DFT results

- CoSbF6 (space group No. 3): r2SCAN+U net moment 0.00 μB per atom
- Tl2MgThS4 (space group No. 15): r2SCAN+rVV10 net moment 0.00 μB per atom
- Mn7Fe2Sb8 (space group No. 8): r2SCAN net moment 1.83 μB per atom
- Na3GaSnO5 (space group No. 33): r2SCAN net moment 0.00 μB per atom
- Co2SbO6 (space group No. 162): r2SCAN+U net moment 0.00 μB per atom
- TlAuSe (space group No. 67): r2SCAN+rVV10 net moment 0.00 μB per atom
- La2AlO3N (space group I4mm): r2SCANh net moment 0.00 μB per atom
- Ni3Rh4Cu (space group P-4m2): PBE net moment 0.00 μB per atom
- Li2SiO3 (lithium metasilicate) (space group No. 36): HSE06 net moment 0.00 μB per atom
- Ta2RuRhSb2 (space group No. 122): PBE net moment 0.00 μB per atom
- Li3CuMn4O12 (space group No. 44): r2SCAN net moment 0.40 μB per atom
- Al2SbAsO6 (space group No. 146): rev-vdW-DF2 net moment 0.00 μB per atom
- Zr5Bi3 (space group No. 193): r2SCAN net moment 0.15 μB per atom
- CuCoMnO4 (space group No. 74): r2SCAN net moment 0.43 μB per atom
- KBiPd2O4 (space group No. 123): r2SCAN+rVV10 net moment 0.00 μB per atom
- Ta7Rh3B8 (space group No. 191): PBE net moment 0.00 μB per atom
- KGd4O2N3 (space group No. 194): r2SCAN (remark: the magnetic order is undecided) net moment 2.80 μB per atom
- BaAgF4 (space group No. 140): r2SCAN+rVV10 net moment 0.00 μB per atom
- La3CrAs5 (space group P63/mcm): PBE net moment 0.00 μB per atom
- GaCrSe3 (space group No. 70): PBE net moment 0.00 μB per atom
- LaPt3As (space group No. 129): r2SCAN net moment 0.00 μB per atom
- Rb2LiVO4 (space group No. 36): r2SCAN net moment 0.00 μB per atom
- Mn4FeH3 (space group No. 12): r2SCAN net moment 0.00 μB per atom
- Ba2SbI (space group No. 225): r2SCAN+rVV10 net moment 0.00 μB per atom
- Al2Zr2O5S2 (space group No. 139): PBE net moment 0.00 μB per atom
- La3CuSnS7 (space group No. 173): r2SCANh net moment 0.00 μB per atom
- tetragonal davemaoite (calcium metasilicate): r2SCAN net moment 0.00 μB per atom
- IrAl2 (space group Fm-3m): PBE net moment 0.00 μB per atom
- perovskite GdCoO3: PBE net moment 0.00 μB per atom
- FeBe2H6 (space group No. 162): r2SCAN net moment 0.00 μB per atom
- KScSe2 (space group R-3m): r2SCAN net moment 0.00 μB per atom
- ordered LiBr0.75Cl0.25 (space group No. 166): r2SCANh net moment 0.00 μB per atom